Calculated properties

Compound, Case, Method, Remark, Result
(0001) face of GaN with three quarters of its outermost gallium atoms bound to OH and the remainder to H2O, "surface O atom (bonded to H and Ga; accepting an H bond from O; 0.1 Å below the adsorbate-free surface's top heavy atom) beside the adsorbed product of the step O-H* + HfCl4 → O-HfCl3* + HCl, adsorption density 0.95 nm⁻²", r2SCAN on r2SCAN+rVV10 geometries, "the slab has an unscreened polarization field; the surface is metastable, as it has a lower form; the product may have lower forms", "Bader charge of O (ground state) -1.28 e; Bader charge of O (with the core hole, counting its charge) -0.79 e"
gas-phase dissociative electron attachment e⁻ + HMe-amd → CH3NHC(CH3)NCH2 + H⁻, "parent molecule: N,N'-dimethylacetamidine", r2SCAN-D4//ωB97X-D3(BJ), not checked against measurements, thermochemical threshold energy at 0 K 2.73 eV
inward transport of atomic carbon at the CoSi2 (111) facet terminated by silicon, "starting at the energetically preferred surface site and ending at the preferred site in the first 2.58 Å below the surface, 2.0 C atoms/nm²", BEEF-vdW on rescaled rev-vdW-DF2 geometries, not checked against measurements; the thin clean slab is slightly more stable with its upper planes slid, overall barrier (without zero-point energy) 0.08 eV
gas-phase reaction InH2(NEt2) → InH2(NHEt) + C2H4, -, PBE0-D3(BJ), not checked against measurements, activation enthalpy at 298 K (one step) 259.6 kJ/mol; activation entropy at 298 K and 1 bar (one step) 3 J/(mol K)